Simulation summary

## Mo (space group Im-3m), randomly placed Ti atoms on Mo sites, 6.0 per 100 lattice sites
PBEsol results
typical nearest-neighbour Ti–Ti separation: 3.20 angstrom
typical separation of Ti from its nearest Mo neighbour: 2.70 angstrom
typical nearest-neighbour Mo–Mo separation: 2.69 angstrom